Calculated properties

We ran r2SCAN+rVV10 on CsLiMoO4 (R3) and found that its theoretical density is 3.60 g/cm^3, its ΔE vs. competing phases is -8 meV per atom and its E_coh is 5.17 eV/atom. We ran r²SCAN on Sc2Ge2O7 (I-42d) and found that its theoretical density is 5.20 g/cm^3, its ΔE vs. competing phases is -8 meV per atom and its E_coh is 6.02 eV/atom. We ran r2SCAN+rVV10 on NiAs-type ScTe (P63/mmc) and found that its theoretical density is 5.66 g/cm^3, its ΔE vs. competing phases is -16 meV per atom, its E_coh is 4.72 eV/atom and its DOS at EF is 0.68 per eV per atom. In experiments on ScTe (P63/mmc), the density is 5.65 g/cm³ (hexagonal, 298 K). When Ba2TaO3N (Immm) is calculated with r2SCAN+rVV10, the theoretical density is 7.66 g/cm^3, the ΔE vs. competing phases is 41 meV per atom and the E_coh is 6.51 eV/atom. We ran r²SCAN on RhIrBe2 (Fm-3m) and found that its theoretical density is 12.17 g/cm^3, its ΔE vs. competing phases is 2 meV per atom, its E_coh is 5.65 eV/atom and its DOS at EF is 0.64 per eV per atom. We ran r2SCAN+rVV10 on LiGaSnSe4 (I-4) and found that its theoretical density is 4.68 g/cm^3, its ΔE vs. competing phases is 24 meV per atom and its E_coh is 3.46 eV/atom. When Ba2TiO4 (Cmcm) is calculated with r²SCAN, the theoretical density is 5.96 g/cm^3, the ΔE vs. competing phases is 15 meV per atom and the E_coh is 6.15 eV/atom. In the lab, Ba2TiO4 (P21/c) shows a density of 5.3 g/cm³ (pycnometric). When AuIr2S4 (P2/m) is calculated with r²SCAN, the theoretical density is 7.79 g/cm^3, the ΔE vs. competing phases is 122 meV per atom, the E_coh is 4.56 eV/atom and the DOS at EF is 0.60 per eV per atom. When ScF2 (P-3m1) is calculated with r2SCAN+rVV10, the theoretical density is 3.43 g/cm^3, the ΔE vs. competing phases is 362 meV per atom, the E_coh is 5.44 eV/atom and the DOS at EF is 0.16 per eV per atom. When (HF)2(NF3) (Cm) is calculated with r2SCAN+D3, the theoretical density is 1.72 g/cm^3 and the ΔE vs. competing phases is 21 meV per atom. We ran r2SCAN+rVV10 on RbAu (Cmcm) and found that its theoretical density is 6.78 g/cm^3, its ΔE vs. competing phases is -4 meV per atom and its E_coh is 2.58 eV/atom. In experiments on RbAu (CsCl type, Pm-3m), the density is 6.78 g/cm³. When CsSrH3 (Pm-3m) is calculated with r2SCAN+rVV10, the theoretical density is 3.30 g/cm^3, the ΔE vs. competing phases is 30 meV per atom and the E_coh is 2.45 eV/atom. We ran r2SCAN+rVV10 on Sr2HgAs2 (Pmmn) and found that its theoretical density is 6.16 g/cm^3, its ΔE vs. competing phases is 14 meV per atom and its E_coh is 3.21 eV/atom. When LiSr2TcO6 (I4/m) is calculated with r²SCAN, the theoretical density is 5.19 g/cm^3, the ΔE vs. competing phases is -52 meV per atom and the E_coh is 5.24 eV/atom. When GeAsSe (Pnna) is calculated with r2SCAN+rVV10, the theoretical density is 4.88 g/cm^3, the ΔE vs. competing phases is -23 meV per atom and the E_coh is 3.48 eV/atom. In the lab, GeAsSe (Pnna) shows a density of 5.03 g/cm³ (X-ray density, X-ray diffraction). When Zr3GaH (Pm-3m) is calculated with GGA-PBE, the theoretical density is 6.77 g/cm^3, the ΔE vs. competing phases is 39 meV per atom, the E_coh is 5.11 eV/atom and the DOS at EF is 0.67 per eV per atom. When (H3O)LiSeO4 (P1) is calculated with r²SCAN, the theoretical density is 2.50 g/cm^3, the ΔE vs. competing phases is 17 meV per atom and the E_coh is 3.65 eV/atom. When K4HCl2 (R-3m) is calculated with r2SCAN+rVV10, the theoretical density is 1.61 g/cm^3, the ΔE vs. competing phases is 39 meV per atom, the E_coh is 2.59 eV/atom and the DOS at EF is 0.11 per eV per atom. When Rb2PbGeBr6 (Pc) is calculated with GGA-PBE, the theoretical density is 3.99 g/cm^3, the ΔE vs. competing phases is 3 meV per atom and the E_coh is 2.85 eV/atom. When RbPb4Bi3 (R-3m) is calculated with r²SCAN, the theoretical density is 8.85 g/cm^3, the ΔE vs. competing phases is 73 meV per atom, the E_coh is 2.43 eV/atom and the DOS at EF is 0.58 per eV per atom. When KB4N4 (P-6m2) is calculated with r²SCAN, the theoretical density is 1.29 g/cm^3, the ΔE vs. competing phases is 36 meV per atom, the E_coh is 6.16 eV/atom and the DOS at EF is 0.10 per eV per atom. When Li2MgGa2 (I4_1/amd) is calculated with GGA-PBE, the theoretical density is 3.12 g/cm^3, the ΔE vs. competing phases is 141 meV per atom, the E_coh is 2.13 eV/atom and the DOS at EF is 0.28 per eV per atom. We ran r2SCAN+rVV10 on Ra2ZrTe4 (I4/mmm) and found that its theoretical density is 6.28 g/cm^3, its ΔE vs. competing phases is 59 meV per atom and its E_coh is 4.30 eV/atom. When HgAuF5 (P-1) is calculated with optB86b-vdW, the theoretical density is 7.52 g/cm^3 and the ΔE vs. competing phases is 17 meV per atom.